full-Heusler Ni2SnTi; rSCAN; density of states N(E) averaged over approximately EF ± 0.2 eV 0.611 states/eV per atom; mean carrier speed at the Fermi energy 3.369 10⁵ m/s
CrAu8 in I4/mmm; HSE; density of states N(E) averaged over approximately EF ± 0.2 eV 0.242 states/eV per atom; spin polarisation near the Fermi level -10.03 %; maximum local spin moment 4.134 Bohr magnetons